dissociation of adsorbed HCOOH into adsorbed CHOH and O on Cl-precovered Mo(110) (8.9 Cl atoms per nm²), periodic surface cell of 1.12 square nanometres; r²SCAN+rVV10//rev-vdW-DF2 (remark: not checked against measurements; the layer rearranges into a higher form than its reference, and a lower one may exist); reaction energy at infinite separation of the adsorbed species -0.88 eV
2×1-reconstructed Si(001) with rebonded SB steps, otherwise H-terminated, reaction PH2* + H* → PH* + H2(g) (elimination from an adsorbed fragment; the group's H leaves with the other site's H) at two neighbouring rebonded atoms at a step's foot (Si-PH2 and Si-H), 4.73 nm² simulation cell; RPBE//r²SCAN+rVV10 (remark: not checked against measurements); reaction energy to the separated products at the best site found 1.21 eV
dried a-SiO₂ substrate with strained Si exposed at the surface and free OH at 1.4 groups/nm², reaction O-H* + B2H6 → O-B2H5* + H2, 1.45 nm² periodic slab model; r²SCAN+rVV10 (remark: not checked against measurements; one patch of a glass that a learned potential made; other bonds change too; the gaseous product is hardly bound there; the slab has a lower form); ΔE_rxn (separated reactants → adsorbed products) 0.06 eV
bare Ru(0001), reaction Ta(NtBu)(NMe2)3 → Ta(NtBu)(NMe2)2* + NMe2* (Ta(NtBu)(NMe2)3 = (tert-butylimido)tris(dimethylamido)tantalum) at a full inhibitor layer of (dimethylamino)trimethylsilane (bound by SiMe3(NMe2) → SiC5H14N* + ½ H2; 1.9 per nm²), less one molecule per cell,, 1.57 nm² cell; r²SCAN+rVV10 (remark: not checked against measurements); ΔE_rxn (separated reactants → adsorbed products) -2.27 eV
reaction Rh(acac)* → Rh(CH3C(O)CHC(CH2)O)* + H* on Rh(211), acac: acetylacetonate; r²SCAN+rVV10//rev-vdW-DF2 (remark: this method puts whole depositions too far uphill; the slab's lower magnetic state isn't used); reaction energy at infinite separation of the adsorbed species -0.66 eV
amorphous Si₃N₄ surface bearing 4.3 fluorine atoms and 4.3 NH groups per square nanometer, etch step (*N)SiF3 + HF(g) → *NH + SiF4(g) (HF breaking the last Si-N back bond; once the site has reacted with 2 HF), surface Si with pre-reaction bonds to F of 1.57, 1.58 and 1.58 Å and to N of 1.67 Å, of which the 1.67 Å one breaks, lateral cell area 1.16 nm²; RPBE//r²SCAN+rVV10 (remark: not checked against measurements; its edge-sharing tetrahedra may be unusually reactive; one patch of a glass that a learned potential made; one site of one small amorphous model; the surface is metastable, as it has a lower form); reaction energy from separated reactants to separated products -0.81 eV; energy of reaction from infinitely separated reactants to surface-bound products prior to desorption -0.65 eV; E_des of the gaseous product -0.17 eV
bare (110) face of tungsten, reaction CH3S* → CH3* + S* at a full inhibitor layer of methanethiol (bound by MeSH → CH3S* + ½ H2; 8.1 per nm²), 1.48 nm² periodic slab model; optB88-vdW//r²SCAN+rVV10 (remark: r2SCAN+rVV10 missed its lab check on layers' densities and losses; other bonds change too; the products may lie far above their lowest places); reaction energy ΔE, products in the adsorbed state 0.24 eV
cleavage of hydrogen from surface-bound CH₃CHCHC, with CH₂CHCHC and H both staying adsorbed, on C54-TiSi₂(111) terminated by silicon; rev-vdW-DF2 (remark: not checked against measurements; the surface itself rearranges); reaction energy at infinite separation of the adsorbed species 0.13 eV
bare TiN(100), reaction toluidine → C7H8N* + H* (by C-H scission, with the H going to the surface's N; toluidine = p-toluidine), 1.16 nm² cell; RPBE//r²SCAN+rVV10 (remark: not checked against measurements); ΔE_rxn (separated reactants → adsorbed products) 1.71 eV
Cu(100) at a terrace loading of 1.0 Br/nm², etch step *CuBr + *Br → CuBr2(g) (the Cu is an adatom, and takes Br from the terrace), in-plane supercell area: 1.01 nm2; r²SCAN+rVV10 (remark: not checked against measurements; the open-shell product is less sure); E_rxn to the isolated products 4.04 eV; energy change on desorption of the gaseous product 3.96 eV
breakdown of AlH(CH₃)₂Cl already adsorbed on Al/Ni-terminated NiAl(110) into AlH(CH₃)Cl* and CH₃*; optB88-vdW//rev-vdW-DF2 (remark: this method puts whole depositions too far uphill); reaction energy at infinite separation of the adsorbed species -0.30 eV
dissociation of adsorbed SiH₄ into adsorbed SiH₃ and H on Si-precovered Ir(111) (7.8 Si atoms per nm²), periodic surface cell of 1.03 square nanometres; RPBE//rev-vdW-DF2 (remark: not checked against measurements); reaction energy at infinite separation of the adsorbed species -0.97 eV
Al(C₂H₅)I* → AlI* + C₂H₅* on Al-terminated θ-CuAl₂(001); optB88-vdW//rev-vdW-DF2 (remark: this method puts whole depositions too far uphill); reaction energy at infinite separation of the adsorbed species 0.24 eV
the reaction CH3C(CH)O* → CH3C(C)O* + H* on Al-terminated RuAl(100); rev-vdW-DF2 (remark: not checked against measurements); reaction energy at infinite separation of the adsorbed species 0.32 eV